Calculations on SiC:H glass (38 at.% Si, 53 at.% C and 9 at.% H, mass density 2.538 g cm⁻³) with r2SCAN+rVV10 (remark: a learned potential made the glass) yield a specific heat capacity in the harmonic approximation at 500 K of 1.09 kJ/(kg K) and a specific heat capacity in the harmonic approximation at 600 K of 1.17 kJ/(kg K).
With r2SCAN+rVV10, we obtain for an amorphous solid of 26.0% H, 37.7% N, 36.4% Si by atoms, at 2.3 g/cm³ (remark: a learned potential made the glass) a specific heat capacity in the harmonic approximation at 500 K of 1.12 kJ/(kg K) and a specific heat capacity in the harmonic approximation at 600 K of 1.21 kJ/(kg K).
Calculations on Si29.3Ca13.8O26.2N30.8 glass with r2SCAN+rVV10 (remark: a learned potential made the glass) yield a specific heat capacity in the harmonic approximation at 100 K of 0.240 kJ/(kg K), a specific heat capacity in the harmonic approximation at 150 K of 0.391 kJ/(kg K), a specific heat capacity in the harmonic approximation at 200 K of 0.517 kJ/(kg K), a specific heat capacity in the harmonic approximation at 250 K of 0.620 kJ/(kg K), a specific heat capacity in the harmonic approximation at 300 K of 0.705 kJ/(kg K) and a specific heat capacity in the harmonic approximation at 400 K of 0.829 kJ/(kg K).
With r2SCAN+rVV10, we obtain for B3C2 glass (mass density 1.830 g cm⁻³) (remark: a learned potential made the glass) a specific heat capacity in the harmonic approximation at 100 K of 0.189 kJ/(kg K), a specific heat capacity in the harmonic approximation at 150 K of 0.403 kJ/(kg K), a specific heat capacity in the harmonic approximation at 200 K of 0.635 kJ/(kg K), a specific heat capacity in the harmonic approximation at 250 K of 0.856 kJ/(kg K), a specific heat capacity in the harmonic approximation at 300 K of 1.05 kJ/(kg K) and a specific heat capacity in the harmonic approximation at 400 K of 1.36 kJ/(kg K).